DFT results

(100)-oriented tetragonal NiMgSi surface [No. 129], 5.8 Å film | HSE06 hybrid DFT | workfunction 4.4 eV